{"formula": "3R-NbS2", "sg": "R3m", "case": "sheet, 2 layers", "xc": "optB88-vdW", "density of states within about 0.2 eV of the Fermi level [states/eV per atom]": 0.873}
{"formula": "W2MoSi6", "case": "(100) film, about 12 Å thick ({112} on the underlying tetragonal axes), with Ge for the outermost Si", "xc": "PBEsol", "density of states within about 0.2 eV of the Fermi level [states/eV per atom]": 0.364}
{"formula": "ordered ZrSi0.5Ge0.5(010)", "sg": "P21/m", "case": "film thickness 5.8 Å", "xc": "LDA", "density of states within about 0.2 eV of the Fermi level [states/eV per atom]": 0.427}
{"formula": "Co3Pd(100)", "sg": "Imm2", "case": "film thickness 7.7 Å", "xc": "LDA", "density of states within about 0.2 eV of the Fermi level [states/eV per atom]": 1.221, "spin polarisation near the Fermi level [%]": -80.63, "largest spin moment on one atom [μB]": 1.990}
{"formula": "TaTiC2", "sg": "P4/mmm", "case": "(110) surface, 4.4 Å film", "xc": "PBE", "density of states within about 0.2 eV of the Fermi level [states/eV per atom]": 0.368}
{"formula": "AuCuSn2", "sg": "Pnnm", "xc": "PBE+D3(BJ)", "density of states within about 0.2 eV of the Fermi level [states/eV per atom]": 0.324}
{"formula": "alpha-Zr", "sg": "P63/mmc", "xc": "PBEsol", "density of states within about 0.2 eV of the Fermi level [states/eV per atom]": 1.014, "mean Fermi velocity [10⁵ m/s]": 2.935}
{"formula": "AuCu2(11-20)", "sg": "P-3m1", "case": "film thickness 6.8 Å", "xc": "PBE", "density of states within about 0.2 eV of the Fermi level [states/eV per atom]": 0.291}